When MnFePtNi<sub>9</sub> (No. 38) is calculated with LDA (remark: doubtful: it includes the strain energy of another functional's geometry), the excess enthalpy over a mechanical mixture of Cmmm Mn<sub>2</sub>PtNi<sub>9</sub> and Cmmm Fe<sub>2</sub>PtNi<sub>9</sub> is 1.312 meV per atom.